{"formula": "Ti2O3 (titanium(III) oxide)", "sg": "C2/m, #12", "xc": "r2SCAN+U shifted to the HSE06 gap", "refractive index at 589 nm (at 35° from c)": 2.82, "refractive index at 589 nm (at 38° from a)": 2.88, "refractive index at 589 nm (at 4° from b)": 3.10}
{"formula": "C10H10O4", "sg": "P-1, #2", "xc": "r2SCAN+rVV10 shifted to the HSE06 gap", "refractive index at 589 nm (at 36° from a)": 1.58, "refractive index at 589 nm (at 27° from c)": 1.63, "refractive index at 589 nm (at 25° from b)": 1.77}
{"formula": "C24H16Cu4N30", "sg": "P-1, #2", "xc": "r2SCAN+rVV10 shifted to the HSE06 gap", "refractive index at 589 nm (at 31° from b)": 1.91, "refractive index at 589 nm (at 51° from c)": 2.35, "refractive index at 589 nm (at 37° from a)": 2.76}
{"formula": "CuInSiSe4", "sg": "I-4, #82", "xc": "r2SCAN+rVV10 shifted to the HSE06 gap", "refractive index at 589 nm (across c)": 3.02, "refractive index at 589 nm (along c)": 2.90}
{"formula": "MnCl3 (manganese(III) chloride)", "sg": "P-1, #2", "xc": "r2SCAN+U+rVV10 shifted to the HSE06 gap", "refractive index at 589 nm (at 65° from b)": 1.89, "refractive index at 589 nm (at 24° from c)": 2.48, "refractive index at 589 nm (at 29° from b)": 2.65}
{"formula": "Pb2PtNpO6", "sg": "C2/m", "xc": "r2SCAN shifted to the HSE06 gap", "refractive index at 589 nm (at 46° from c)": 2.77, "refractive index at 589 nm (along b)": 2.84, "refractive index at 589 nm (at 29° from a)": 2.91}
{"formula": "Mg2BrCl3", "sg": "R-3m, #166", "xc": "r2SCAN+rVV10 shifted to the HSE06 gap", "refractive index at 589 nm (across c)": 1.77, "refractive index at 589 nm (along c)": 1.75}
{"formula": "BaNiCo3O8", "sg": "R-3m", "xc": "r2SCAN+U shifted to the HSE06 gap", "refractive index at 589 nm (across c)": 2.18, "refractive index at 589 nm (along c)": 2.21}
{"formula": "NiGeS", "sg": "Pca21, #29", "xc": "r2SCAN shifted to the HSE06 gap", "refractive index at 589 nm (along a)": 5.33, "refractive index at 589 nm (along b)": 6.10, "refractive index at 589 nm (along c)": 5.44}
{"formula": "K3La2CeS6", "sg": "C2/m", "xc": "r2SCAN+rVV10 shifted to the HSE06 gap", "refractive index at 589 nm (perpendicular to the ab plane)": 1.97, "refractive index at 589 nm (along a)": 2.08, "refractive index at 589 nm (along b)": 2.08}
{"formula": "Hg11Ga4As4Br16", "sg": "C2/m, #12", "xc": "r2SCAN+rVV10 shifted to the HSE06 gap", "refractive index at 589 nm (along b)": 2.32, "refractive index at 589 nm (along a)": 2.39, "refractive index at 589 nm (perpendicular to the ab plane)": 3.23}
{"formula": "BaSrCrO4", "sg": "P21/m", "xc": "r2SCAN+U shifted to the HSE06 gap", "refractive index at 589 nm (along b)": 1.86, "refractive index at 589 nm (at 9° from a)": 1.93, "refractive index at 589 nm (nearly perpendicular to the ab plane)": 1.94}
{"formula": "MgAl2TiO6", "sg": "R3, #146", "xc": "r2SCAN shifted to the HSE06 gap", "refractive index at 589 nm (across c)": 1.97, "refractive index at 589 nm (along c)": 1.91}
{"formula": "AcWO4F", "sg": "C2/m, #12", "xc": "r2SCAN shifted to the HSE06 gap", "refractive index at 589 nm (along b)": 1.70, "refractive index at 589 nm (nearly perpendicular to the bc plane)": 1.74, "refractive index at 589 nm (at 3° from c)": 1.76}
{"formula": "Ca2Te3O8", "sg": "P-1, #2", "xc": "r2SCAN shifted to the HSE06 gap", "refractive index at 589 nm (at 43° from a)": 1.94, "refractive index at 589 nm (at 45° from c)": 1.96, "refractive index at 589 nm (at 52° from a)": 2.12}
{"formula": "Pb3(AsO4)2", "sg": "R-3m", "xc": "r2SCAN shifted to the HSE06 gap", "refractive index at 589 nm (across c)": 2.18, "refractive index at 589 nm (along c)": 2.23, "expt.": "Pb3(AsO4)2 (P21/c): refractive index = 2.14 (at 589 nm)"}
{"formula": "LuH2Br", "sg": "R-3m", "xc": "r2SCAN+rVV10 shifted to the HSE06 gap", "refractive index at 589 nm (across c)": 2.52, "refractive index at 589 nm (along c)": 2.27}
{"formula": "Pb2PdBr6", "sg": "P21/c, #14", "xc": "r2SCAN+rVV10 shifted to the HSE06 gap", "refractive index at 589 nm (at 14° from a)": 2.53, "refractive index at 589 nm (along b)": 2.67, "refractive index at 589 nm (at 14° from c)": 2.74}
{"formula": "CaMoO3", "sg": "P-1, #2", "xc": "r2SCAN+U shifted to the HSE06 gap", "refractive index at 589 nm (at 44° from a)": 2.10, "refractive index at 589 nm (nearly perpendicular to the ab plane)": 2.49, "refractive index at 589 nm (at 42° from b)": 2.64}
{"formula": "NdCrO4Cl", "sg": "C2/m", "xc": "r2SCAN shifted to the HSE06 gap", "refractive index at 589 nm (along b)": 2.02, "refractive index at 589 nm (at 7° from c)": 2.17, "refractive index at 589 nm (nearly perpendicular to the bc plane)": 2.21}
{"formula": "CeNbN3", "sg": "P21/m, #11", "xc": "r2SCAN shifted to the HSE06 gap", "refractive index at 589 nm (at 43° from a)": 3.45, "refractive index at 589 nm (at 28° from c)": 3.70, "refractive index at 589 nm (along b)": 3.86}
{"formula": "LiGeSbTe3", "sg": "P3m1, #156", "xc": "r2SCAN shifted to the HSE06 gap with spin–orbit coupling", "refractive index at 589 nm (across c)": 5.67, "refractive index at 589 nm (along c)": 7.30}
{"formula": "CdSb2F8", "sg": "C2/m, #12", "xc": "r2SCAN+rVV10 shifted to the HSE06 gap", "refractive index at 589 nm (at 12° from c)": 1.65, "refractive index at 589 nm (at 29° from a)": 1.72, "refractive index at 589 nm (along b)": 1.73}
{"formula": "MnCr3P6Te2O24", "sg": "P1, #1", "xc": "r2SCAN+U shifted to the HSE06 gap", "refractive index at 589 nm (at 31° from a)": 1.91, "refractive index at 589 nm (along b)": 1.94, "refractive index at 589 nm (at 40° from c)": 2.19}
{"formula": "holmium orthoferrite (HoFeO3)", "xc": "r2SCAN+U shifted to the HSE06 gap", "refractive index at 589 nm (along a)": 2.28, "refractive index at 589 nm (along b)": 2.22, "refractive index at 589 nm (along c)": 2.26}
{"formula": "6H-LiBa3Ir2O9", "xc": "r2SCAN shifted to the HSE06 gap", "refractive index at 589 nm (across c)": 2.67, "refractive index at 589 nm (along c)": 0.00}
{"formula": "FrCmO2", "sg": "P63/mmc, #194", "xc": "r2SCAN shifted to the HSE06 gap", "refractive index at 589 nm (across c)": 2.15, "refractive index at 589 nm (along c)": 2.06}
{"formula": "PbIn2Br4", "sg": "C2/m", "xc": "r2SCAN+rVV10 shifted to the HSE06 gap", "refractive index at 589 nm (at 19° from c)": 2.52, "refractive index at 589 nm (along b)": 2.74, "refractive index at 589 nm (at 49° from a)": 2.92}
{"formula": "In3WO7", "sg": "P1", "xc": "r2SCAN+U shifted to the HSE06 gap", "refractive index at 589 nm (at 22° from c)": 2.36, "refractive index at 589 nm (at 25° from b)": 2.38, "refractive index at 589 nm (at 6° from a)": 2.51}
{"formula": "KLiNpCl5", "sg": "C2/c", "xc": "r2SCAN+rVV10 shifted to the HSE06 gap", "refractive index at 589 nm (nearly perpendicular to the ab plane)": 1.65, "refractive index at 589 nm (along b)": 1.67, "refractive index at 589 nm (at 7° from a)": 1.67}
{"formula": "Ba4FeGa2S6F4", "sg": "Pnma, #62", "xc": "r2SCAN shifted to the HSE06 gap", "refractive index at 589 nm (along a)": 2.02, "refractive index at 589 nm (along b)": 1.97, "refractive index at 589 nm (along c)": 2.04}
{"formula": "C4H10Cl4S2Te", "sg": "P21, #4", "xc": "r2SCAN+rVV10 shifted to the HSE06 gap", "refractive index at 589 nm (at 55° from a)": 2.13, "refractive index at 589 nm (along b)": 2.17, "refractive index at 589 nm (at 29° from c)": 2.31}